First-principles data

When an O atom (bonded to 2 In and 1 Ga at 1.93 to 2.16 Å) in amorphous indium gallium oxide with an atomic In:Ga ratio of 2:1 (defect-free, quenched sample 5) is calculated with DFT (r2SCAN) (remark: such values missed their lab check; a learned potential made the glass), the ¹⁷O quadrupolar coupling constant C_Q is 4.38 MHz and the electric field gradient asymmetry parameter is 0.35.
When an O atom (bonded to 2 Ga and 1 Zn; 3.71 Å from the defect) at interstitial H (charge +1; as a hydroxyl; nearest metals Ga at 2.3 Å, Ga at 2.6 Å, In at 2.7 Å, Ga at 2.8 Å and In at 3.0 Å) in non-crystalline In–Ga–Zn oxide with [In]:[Ga]:[Zn] = 1:2:1 is calculated with HSE06 on r2SCAN geometries (remark: such values missed their lab check; a learned potential made the glass), the ¹⁷O quadrupolar coupling constant C_Q is 5.53 MHz.
When an O atom (bonded to 4 Zn; 2.23 Å from the defect) at an O vacancy holding two H (charge +2; as one H on metal and a hydroxyl; the missing O was bonded to 4 Zn; nearest metals Zn at 1.9 Å, Zn at 1.9 Å, Zn at 2.3 Å, Zn at 2.9 Å and Zn at 3.1 Å) in amorphous gallium zinc oxide with an atomic Ga:Zn ratio of 1:5 is calculated with HSE06 on r2SCAN geometries (remark: such values missed their lab check; a learned potential made the glass), the ¹⁷O quadrupolar coupling constant C_Q is -2.67 MHz.
We ran DFT (r2SCAN) on an O atom (bonded to 1 In and 2 Ga at 1.85 to 2.08 Å) in amorphous indium gallium oxide with an atomic In:Ga ratio of 1:5 (defect-free, quenched sample 3) (remark: such values missed their lab check; a learned potential made the glass) and found that its ¹⁷O quadrupolar coupling constant C_Q is 5.40 MHz and its electric field gradient asymmetry parameter is 0.87.
When an O atom (bonded to 4 In; 2.88 Å from the defect) at an O vacancy (charge +2; the missing O was bonded to 3 In; nearest metals In at 2.1 Å, In at 2.2 Å, In at 2.4 Å, In at 2.8 Å and In at 3.3 Å) in amorphous In$_{2}$O$_{3}$ is calculated with LAK on r2SCAN geometries (remark: such values missed their lab check; a learned potential made the glass), the ¹⁷O quadrupolar coupling constant C_Q is 2.39 MHz.
When an O atom (bonded to 3 In and 1 Zn; 3.95 Å from the defect) at an O vacancy (charge 0; the missing O was bonded to 3 In and 1 Zn; nearest metals In at 1.8 Å, Zn at 2.1 Å, In at 2.3 Å, In at 2.3 Å and Ga at 3.3 Å) in non-crystalline In–Ga–Zn oxide with [In]:[Ga]:[Zn] = 2:1:1 is calculated with HSE06 on r2SCAN geometries (remark: such values missed their lab check; a learned potential made the glass), the ¹⁷O quadrupolar coupling constant C_Q is -3.16 MHz.
We ran HSE06 on r2SCAN geometries on an O atom (bonded to 2 In and 1 Zn; 3.44 Å from the defect) at an O vacancy (charge 0; the missing O was bonded to 2 In and 1 Zn; nearest metals Zn at 1.2 Å, In at 1.9 Å, In at 2.1 Å, Zn at 3.2 Å and Zn at 3.4 Å) in amorphous In-Zn oxide (In:Zn = 1:3) (remark: such values missed their lab check; a learned potential made the glass) and found that its ¹⁷O quadrupolar coupling constant C_Q is 4.83 MHz.
We ran DFT (r2SCAN) on an O atom (bonded to 1 In and 2 Zn; 2.73 Å from the defect) at an O vacancy holding two H (charge 0; as two H on metals; the missing O was bonded to 2 In and 2 Zn; nearest metals Zn at 1.9 Å, In at 2.4 Å, Zn at 2.6 Å, In at 2.8 Å and Zn at 3.0 Å) in amorphous indium zinc oxide with an atomic In:Zn ratio of 1:2 (remark: such values missed their lab check; a learned potential made the glass) and found that its ¹⁷O quadrupolar coupling constant C_Q is 3.60 MHz and its electric field gradient asymmetry parameter is 0.28.
We ran HSE06 on r2SCAN geometries on an O atom (bonded to 2 In and 2 Ga at 1.89 to 2.29 Å) (the higher in coupling of 2 such) in amorphous In-Ga oxide (In:Ga = 1:1) (defect-free, quenched sample 8) (remark: such values missed their lab check; a learned potential made the glass) and found that its ¹⁷O quadrupolar coupling constant C_Q is 2.92 MHz.
We ran HSE06 on r2SCAN geometries on an O atom (bonded to 3 Ga; 2.77 Å from the defect) at an O vacancy holding one H (charge -1; as H on metal; the missing O was bonded to 2 Ga and 1 Zn; nearest metals Zn at 1.6 Å, Ga at 1.7 Å, Ga at 1.9 Å, Ga at 3.2 Å and Ga at 3.2 Å) in amorphous In-Ga-Zn oxide (In:Ga:Zn = 1:4:1) (remark: such values missed their lab check; a learned potential made the glass; metals trap two of the electrons, and in HSE06 such forms are almost never as stable as charge +1) and found that its ¹⁷O quadrupolar coupling constant C_Q is 6.25 MHz.
We ran LAK on r2SCAN geometries on an O atom (bonded to 3 In; 3.32 Å from the defect) at an O vacancy with one H 3.1 Å away (charge -1; as H on metal; the missing O was bonded to 4 In; the metals nearest to the vacant site are In at 1.7 Å, In at 1.9 Å, In at 2.2 Å, In at 3.1 Å and In at 3.7 Å) in non-crystalline In–Ga–Zn oxide with [In]:[Ga]:[Zn] = 10:1:1 (remark: such values missed their lab check; a learned potential made the glass; it may ionize in a larger cell; metals trap two of the electrons, and in HSE06 such forms are almost never as stable as charge +1) and found that its ¹⁷O quadrupolar coupling constant C_Q is 4.56 MHz.
We ran HSE06 on r2SCAN geometries on an O atom (bonded to 2 Ga and 1 Zn at 1.84 to 1.97 Å) (the lower in coupling of 2 such) in amorphous gallium zinc oxide with an atomic Ga:Zn ratio of 2:1 (defect-free, quenched sample 6) (remark: such values missed their lab check; a learned potential made the glass) and found that its ¹⁷O quadrupolar coupling constant C_Q is 5.28 MHz.
When an O atom (bonded to 2 In and 2 Zn; 2.77 Å from the defect) at an O vacancy holding one H (charge +1; as H on metal; the missing O was bonded to 3 In and 1 Zn; nearest metals In at 2.1 Å, In at 2.2 Å, In at 2.5 Å, Zn at 2.7 Å and In at 3.6 Å) in amorphous indium zinc oxide with an atomic In:Zn ratio of 2:1 is calculated with DFT (r2SCAN) (remark: such values missed their lab check; a learned potential made the glass; includes a lasting rearrangement of the glass), the ¹⁷O quadrupolar coupling constant C_Q is 2.39 MHz and the electric field gradient asymmetry parameter is 0.58.
When an O atom (bonded to 1 In, 1 Ga and 1 Zn at 1.85 to 2.13 Å) in amorphous In-Ga-Zn oxide (In:Ga:Zn = 4:1:1) (defect-free, quenched sample 6) is calculated with HSE06 on r2SCAN geometries (remark: such values missed their lab check; a learned potential made the glass), the ¹⁷O quadrupolar coupling constant C_Q is 4.40 MHz.
When an O atom (bonded to 1 In and 2 Zn; 3.28 Å from the defect) at an O vacancy (charge 0; the missing O was bonded to 1 Ga and 3 Zn; nearest metals Ga at 1.6 Å, Zn at 1.7 Å, Zn at 1.9 Å, Zn at 2.4 Å and Zn at 3.4 Å) in non-crystalline In–Ga–Zn oxide with [In]:[Ga]:[Zn] = 2:1:3 is calculated with HSE06 on r2SCAN geometries (remark: such values missed their lab check; a learned potential made the glass), the ¹⁷O quadrupolar coupling constant C_Q is 5.98 MHz.
When an O atom (bonded to 3 In; to 4 In without the defect; 3.73 Å from the defect) at interstitial H (charge -1; as a hydroxyl; nearest metals In at 2.7 Å, In at 2.7 Å, In at 2.9 Å, In at 3.3 Å and In at 3.3 Å) in amorphous indium zinc oxide with an atomic In:Zn ratio of 5:1 is calculated with DFT (r2SCAN) (remark: such values missed their lab check; a learned potential made the glass; metals trap two of the electrons, and in HSE06 such forms are almost never as stable as charge +1; includes a lasting rearrangement of the glass), the ¹⁷O quadrupolar coupling constant C_Q is 4.63 MHz and the electric field gradient asymmetry parameter is 0.02.